When Pd<sub>16</sub>B<sub>3</sub>(110) (C2/c, No. 15) is calculated with RPBE, the work function is 4.60 eV.

When the (112) surface of Ca2AgAu2 (Immm) is calculated with r2SCAN meta-GGA, the work function is 3.21 eV.

We ran r2SCAN meta-GGA on Ni<sub>3</sub>MnSc<sub>2</sub>(11-22) (P6<sub>3</sub>/mmc, No. 194) and found that its work function is 3.70 eV.

We ran r2SCAN meta-GGA on the (101) surface of TiCoB3 (Cmcm) (no spin) and found that its work function is 4.54 eV.

When SnZrMg<sub>2</sub>(102) (P4/nmm, No. 129) is calculated with r2SCAN meta-GGA, the work function is 3.61 eV.

When the (0001) surface of PtAgBi2 (P-3m1) is calculated with r²SCAN+rVV10, the work function is 4.00 eV.

When the (201) surface of TlAgTe2 (P4/nmm) is calculated with r2SCAN meta-GGA, the work function is 4.99 eV.

When the (100) surface of V11Ge8 (Pnma) is calculated with r2SCAN meta-GGA, the work function is 4.59 eV.

When Co<sub>21</sub>Mn<sub>2</sub>B<sub>6</sub>(100) (Fm-3m, No. 225) is calculated with r2SCAN meta-GGA, the work function is 4.26 eV.

We ran r2SCAN meta-GGA on hexagonal Laves phase Ir<sub>2</sub>Mg(10-10) and found that its work function is 4.18 eV.

When hexagonal perovskite Ir<sub>2</sub>MgBa<sub>3</sub>O<sub>9</sub>(11-20) is calculated with r2SCAN meta-GGA, the work function is 4.54 eV.

We ran r2SCAN meta-GGA on Sr<sub>8</sub>Li(110) (I4/mmm, No. 139) and found that its work function is 2.60 eV.

When the (10-10) surface of Zr3N2 (R-3c) is calculated with r2SCAN meta-GGA, the work function is 3.29 eV.

When CoFe<sub>4</sub>V(116) (P4/mmm, No. 123) is calculated with r2SCAN meta-GGA, the work function is 4.08 eV.

We ran r2SCAN meta-GGA on InAg<sub>5</sub>Ca(210) (Pnma, No. 62) and found that its work function is 3.82 eV.

We ran r²SCAN+rVV10 on the (112) surface of LaAuSb2 (P4/nmm) and found that its work function is 4.14 eV.